- monoclinic hafnium oxide, nitrogen–nitrogen defect pair (N_O–N_O), charge +1, spin 1/2, on the O site with 3 Hf at a mean 2.08 Å and the O site with 3 Hf at a mean 2.08 Å, about C1 symmetry, nucleus: N with 1 N at 1.36 Å and 3 Hf at 2.19 to 2.20 Å, part of the defect, 1.36 Å from the atom with the most spin: PBEsol on HSE06 geometries a_iso(¹⁴N) 2.21 MHz, dipolar hyperfine coupling T of ¹⁴N (A∥ = A_iso + 2T) 12.8 MHz, spin-up minus spin-down electron count in the atom's Voronoi cell 0.254 electrons
- hafnium silicate (space group I41/amd), zinc at the hafnium position (Zn_Hf), most stable geometry for each charge state: HSE06 hybrid DFT (remark: not checked against measurements) relaxation volume in charge state 0 3.1 Å3, biaxial strain coefficient of the formation energy, (001) plane, tensile strain positive, charge state q = 0 20 meV/%, dE_f/dε for uniaxial stress ∥ [100] (ε > 0 in tension, q = 0, min. over orientations) -26 meV/%, strain derivative of the defect formation energy for uniaxial stress along [100] (tensile strain positive), charge state 0, maximum over defect orientations 45 meV/%
- amorphous InGaZnO4 (cooled at 270 K/ps), Ga atom (neighbours O at 1.81, 1.89, 1.95 and 2.17 Å; H at 1.58 Å; nearest metal Zn at 2.88 Å; 1.58 Å from the defect) at interstitial H (charge -1; as H on metal; nearest metals Ga at 1.6 Å, Ga at 2.2 Å, In at 2.2 Å, Ga at 2.8 Å and Zn at 3.0 Å): r2SCAN meta-GGA (remark: not checked against measurements; a learned potential made the glass; usually not the lowest form at this charge; without the cell's charged background, about 0.2 eV higher per unit of positive charge; with the core hole its sign may differ) ΔE_B(Ga 1s, initial state) with respect to the pristine-film Ga average -0.13 eV, initial-state Ga 1s core-level binding energy shift relative to the same atom in the defect-free structure -0.23 eV
- a free-standing (112) film of 8 cation layers cut from tetragonal (P42/nmc) ZrO2, indexed on a 3.6 × 3.6 × 5.2 Å cell, with 1 × (O replaced by NH) on each face per 37 Å² cell: HSE06 on r2SCAN+rVV10 geometries (remark: not checked against measurements; it may have no barrier to the lower form; sensitive to the arrangement of H; only metastable; the k-mesh can miss a band edge) bulk-referenced electron affinity (average of the two surfaces) 2.12 eV
- clean (111) facet of Cu, reaction Ru(EtCp)(dmpd) → Ru(EtCp)* + dmpd* (Ru(EtCp)(dmpd) = (2,4-dimethylpentadienyl)(ethylcyclopentadienyl)ruthenium), A = 0.88 nm², P = 10 Pa: transition-state theory on r2SCAN+rVV10 (remark: this method missed its lab check on sticking probabilities; a higher saddle may lie on the way; a structure isn't fully relaxed; crowded by its periodic images; the product can fall back, so it assumes a further step that takes 1 s; the saddle covers only part of the step; with estimated vibrations) log10 of the site-normalized net reaction rate in s⁻¹ at 150 °C, with competing channels neglected -10.9, log10 of the site-normalized net reaction rate in s⁻¹ at 250 °C, with competing channels neglected -11.3, log10 of the site-normalized net reaction rate in s⁻¹ at 350 °C, with competing channels neglected -11.8, log10 of the site-normalized net reaction rate in s⁻¹ at 450 °C, with competing channels neglected -12.2
- WBr3 adsorbed on Si-terminated t-WSi2(112): detailed balance with unit sticking on r2SCAN+rVV10//rev-vdW-DF2 (remark: the same calculation in rev-vdW-DF2 missed its lab check on binding energies) common logarithm of the desorption rate coefficient k_des in s⁻¹ at 200 °C -41.2, common logarithm of the desorption rate coefficient k_des in s⁻¹ at 300 °C -30.8, common logarithm of the desorption rate coefficient k_des in s⁻¹ at 400 °C -23.6
- an isolated pair of neutral Be and Ge atoms, lowest electronic state found, relative to the separate atoms: scalar-relativistic PBE0 (remark: not checked against measurements) potential energy of interaction with the atoms 0.1 Å apart 8994.3 eV, potential energy of interaction with the atoms 0.125 Å apart 6249.1 eV, potential energy of interaction with the atoms 0.15 Å apart 4528.9 eV, potential energy of interaction with the atoms 0.2 Å apart 2573.6 eV, potential energy of interaction with the atoms 0.25 Å apart 1587.8 eV, potential energy of interaction with the atoms 0.3 Å apart 1050.9 eV
- gas-phase oxidative addition Ir(acac)(cod) + HI → IrH(acac)(cod)I, acac: acetylacetonate, cod: 1,5-cyclooctadiene: PW6B95-D3(BJ)//ωB97X-D3(BJ) (remark: the same calculation in ωB97M-V missed its lab check on transition metals' reaction enthalpies) H(products) − H(reactants) at 298 K -82.5 kJ mol⁻¹
- amorphous TiO2 with 4.1 OH per nm², carrying the product of Mo(CO)6 → Mo(CO)5* + CO, reaction Mo(CO)5* + H2 → Mo(CO)4(H2)* + CO, 1.46 nm² cell, gas at 10 Pa: transition-state theory on rev-vdW-DF2//r2SCAN+rVV10 (remark: not checked against measurements; one patch of a glass that a learned potential made; the ligand could probably leave far faster unaided) log10(k/s⁻¹) from the adsorbed state at 250 °C 2.6
- TaCl5 adsorbed on bare bixbyite Y2O3(111), coverage 0.52 per nm², intact: r2SCAN+rVV10 (remark: not checked against measurements) adsorption energy (negative if bound) -4.15 eV
- gas-phase dissociative ionization e⁻ + IrCp(chd) → IrCp + chd⁺ + 2 e⁻, chd: 1,3-cyclohexadiene: B2GP-PLYP-D3(BJ)//ωB97X-D3(BJ) (remark: not checked against measurements) thermodynamic threshold energy at 0 K 13.21 eV
- one Li atom on suspended single-layer 1T-TiS2 with a closest-spaced pair of V_S, one per face: HSE06+rVV10 on r2SCAN+rVV10 geometries (remark: the same calculation in r2SCAN+rVV10 missed its lab check; the empty opening is metastable) E_b at the lowest-energy site, relative to the free atom (positive = bound) 3.44 eV, ΔE_TS for atom permeation, referenced to the gas-phase atom -1.94 eV, relative energy of the deepest site (zero: adatom on pristine sheet) -0.16 eV, saddle-point energy for permeation through the sheet, relative to an adatom on the pristine sheet 1.34 eV
- reactant complex of the gas-phase reaction Hf(CH3)2Cp2 + Si(O)(OSiH3)3 → Hf(CH2)(CH3)Cp2 + Si(OH)(OSiH3)3, doublet; second reactant: a molecular model of a non-bridging oxygen, which is an Si-O radical; surface modeled: silica: ωB97X-D3(BJ) entropy change from the isolated reactants at 298 K and 1 bar -220.9 J/(mol K), carbon–oxygen interatomic distance for the additional bond joining the reactants 2.23 Å, C-O Mayer bond order (extra bond between the reactants) 0.34, net Hirshfeld charge on the first reactant moiety 0.43 e, fragment spin population of reactant 1 0.54
- free pair of neutral aluminum and hafnium atoms, head-on approach along the lowest potential curve found, at the stated c.m. energy: scalar-relativistic MP2 (remark: not checked against measurements; lacks spin-orbit coupling, which matters here; less sure, as one determinant describes the pair poorly) apsis of the collision at 1 eV 2.018 Å, apsis of the collision at 3 eV 1.854 Å
- gaseous CF3CHFCF3, name: 1,1,1,2,3,3,3-heptafluoropropane: r2SCAN-D4//ωB97X-D3(BJ) (remark: not checked against measurements) adiabatic EA (large bond elongation in the anion) 0.41 eV, vertical photodetachment energy of the anion (markedly stretched structure) 3.20 eV
- clean (0001) facet of Ru, reaction [C5H6O2]H* + Hf(NEtMe)4 → [C5H6O2]Hf(NEtMe)3* + HNEtMe (Hf(NEtMe)4 = tetrakis(ethylmethylamido)hafnium) at a full inhibitor layer of acetylacetone (enol) (bound by Hacac → C5H7O2* + ½ H2; 2.5 per nm²), less one molecule per cell,, A = 1.57 nm², P = 10 Pa: transition-state theory on r2SCAN+rVV10 (remark: not checked against measurements; with estimated vibrations) log10 of the site-normalized net reaction rate in s⁻¹ at 150 °C, with competing channels neglected 4.1, log10 of the site-normalized net reaction rate in s⁻¹ at 250 °C, with competing channels neglected 3.8, log10 of the site-normalized net reaction rate in s⁻¹ at 350 °C, with competing channels neglected 2.4
- isolated Re atom on substrate-free 1H-MoS2 single layer with a through-thickness S divacancy, one S atom missing from each face at the same lateral site, saddle-point geometry for through-sheet diffusion: r2SCAN+rVV10 magnitude of z relative to the sheet midplane 0.11 Å, Re Bader charge -0.14 e, Hirshfeld magnetic moment of Re 0.36 μB, total spin magnetic moment 1 μB, nearest-neighbor Re–Mo distance 2.20 Å, nearest-neighbor Re–S distance 2.71 Å
- wurtzite AlN (space group P63mc), K on Al's site, in its lowest form at each charge: r2SCAN meta-GGA (remark: the spin is unsure; not checked against measurements) lowest principal elastic dipole moment at charge 0 (positive sign: defect expands the lattice) 18.0 eV, middle principal value of the elastic dipole tensor P_ij at q = 0 (positive = expands the crystal) 21.7 eV, P_1 in the 0 charge state (elastic dipole principal values ordered P_1 ≥ P_2 ≥ P_3, positive for dilatation of the crystal) 21.9 eV
- SiI2CH2CHCH2* → CH2CHCH2* + SiI2* reaction on silicon-terminated PtSi(011) (axes b < a < c): rev-vdW-DF2 (remark: this method missed its lab check; a lower path, on which other bonds change too, may exist) E_TS − E_IS, with the adsorbed reactant as initial state 1.37 eV
- (110)-oriented bcc Mo surface annealed after dosing with 3.6 Cl atoms per nm² at random positions, mean over 2 configurations, 112 Å² surface unit cell: r2SCAN + Boltzmann transport (remark: this method missed its lab check) diffusivity of surface scattering, 1 - p (0 if perfectly specular) 0.523, (ρ_film − ρ_0)·t/2 for a thick film with two identical surfaces, averaged over current directions 5.51 μΩ cm nm, (ρ_film − ρ_0)·t/2 for a thick film with two identical surfaces, j ∥ [001] 6.03 μΩ cm nm, (ρ_film − ρ_0)·t/2 for a thick film with two identical surfaces, j ∥ [1-10] 5.00 μΩ cm nm
- Ti(NMe2)4 adsorbed on bare Ti(0001), coverage 0.84 per nm², intact: rev-vdW-DF2 (remark: the same calculation in r2SCAN+rVV10 missed its lab check; the program warned about an electronic state; at best metastable, as a reacted form is lower in r2SCAN+rVV10) adsorption energy (negative if bound) -2.79 eV
- polar Pca2₁ phase of Hf0.5Zr0.5O2 with 6.25 cat.% Ti, (111) film, +2% biaxial strain, Hf15Zr15Ti2O64 SQS cell, homogeneous polarization switching via the tetragonal phase: r2SCAN+rVV10 (remark: not checked against measurements) energy barrier to polarisation reversal, ΔE_b 44.4 meV per formula unit, end-point energy difference of the switching path (final minus initial) at fixed dopant arrangement 5.4 meV per formula unit, half of the polarisation reversal 2P_s along the c-axis 46.0 μC/cm², out-of-plane spontaneous polarization 26.2 μC/cm²
- HfCl4 + Zn(C2H5)2 → Hf(C2H5)Cl3 + Zn(C2H5)Cl (gas-phase ligand exchange): ωB97M-V//ωB97X-D3(BJ) (remark: not checked against measurements; the saddle lies below the separated products; part of the path wasn't followed, so the barrier may be higher) enthalpy of the singlet transition state relative to the separated reactants at 298 K -24.9 kJ mol⁻¹
- bixbyite indium oxide, germanium–nitrogen defect pair (Ge_In–N_O), charge +3, spin 1/2, on the In site with 6 O at a mean 2.19 Å, about C1 symmetry, nucleus: In with 5 O at 2.12 to 2.15 Å, 2.88 Å from the atom with the most spin: DD-PBE0 on HSE06 geometries (remark: the isotropic part lacks core polarization) isotropic hyperfine coupling constant a_iso for ¹¹⁵In -17.5 MHz, anisotropic ¹¹⁵In hyperfine interaction constant b (A∥ = a + 2b) 1.29 MHz
- free pair of neutral potassium and krypton atoms, lowest-lying state found, classical elastic scattering, repulsive part of the interaction, K initially at rest, vs. Kr lab kinetic energy: scalar-relativistic r2SCAN (remark: not checked against measurements) nuclear stopping power per unit atomic number density at 314 eV 618 eV Å², nuclear stopping power per unit atomic number density at 943 eV 1040 eV Å², nuclear stopping power per unit atomic number density at 3143 eV 1630 eV Å², nuclear stopping power per unit atomic number density at 9430 eV 2360 eV Å²
- F atom transfer from adsorbed SiFCH3 to the Si-terminated TaSi2(10-12) surface, leaving SiCH3*: harmonic transition-state theory on r2SCAN+rVV10//rev-vdW-DF2 (remark: the same calculation in rev-vdW-DF2 missed its lab check on barriers; the surface itself rearranges) log10 k_f(200 °C) in s⁻¹ 9.5, log10 k_f(300 °C) in s⁻¹ 10.0, log10 k_f(400 °C) in s⁻¹ 10.4, log10 of the reverse rate constant in s⁻¹ at 300 °C, per site at unit coverages 7.1
- rock-salt MgO with 2 Be for Mg in 16 formula units, one quasi-random cell, (111) film clamped to the lattice of TiN, space group P1, pseudocubic axes a ≤ b ≤ c: r2SCAN+rVV10 (remark: not checked against measurements) unit cell parameter a 4.193 Å, b 4.194 Å, c-axis lattice constant 4.216 Å, volume per formula unit 18.53 Å3, max. cell-angle deviation from 90° 1.3 deg
- gas-phase DEA pathway from Ga(SiH3)3 to the fragment anion SiH3⁻ and its neutral counterpart Ga(SiH3)2: B2GP-PLYP-D3(BJ)//ωB97X-D3(BJ) (remark: not checked against measurements) thermodynamic threshold energy at 0 K 1.57 eV
- amorphous 1:3:6 indium-gallium-zinc oxide, metal atom (of those within 4 Å) whose 1s level changes most at an O vacancy (charge +2): r2SCAN ΔSCF (remark: not checked against measurements; a learned potential made the glass; some sites aren't minima in HSE06; some sites include a lasting rearrangement of the glass) dispersion (1 s.d.) of zinc 2p core-level shifts among the 12 such sites occupied by zinc 0.43 eV
- formation of [In(C2H3O2)(H2O)5]²⁺ from [In(H2O)6]³⁺ and C2H3O2⁻ in aqueous solution with release of H2O, ligand, in any protonation state: acetate: DLPNO-CCSD(T)/CBS//B3LYP-D4 plus ωB97M-V/SMD solvation with no outer waters (remark: the same calculation in ωB97M-V/SMD missed its lab check; the method's mean absolute error on like measurements is 9.5 log units) log₁₀ K_bind (25 °C) 13.5
- halite-type AlN with yttrium replacing 33.3% of the host cations, zero stress, one Al32Y16N48 special quasirandom structure (SQS): DFT (PBEsol) (remark: not checked against measurements) a lattice parameter 4.423 Å
- free pair of neutral magnesium and germanium atoms, lowest-lying state found, measured from the free-atom dissociation limit: scalar-relativistic ωB97M-V (remark: not checked against measurements) potential energy of interaction with the atoms 1.1 Å apart 42.51 eV, potential energy of interaction with the atoms 1.2 Å apart 29.45 eV, potential energy of interaction with the atoms 1.3 Å apart 20.89 eV, potential energy of interaction with the atoms 1.4 Å apart 15.03 eV, potential energy of interaction with the atoms 1.5 Å apart 10.64 eV, potential energy of interaction with the atoms 1.6 Å apart 7.352 eV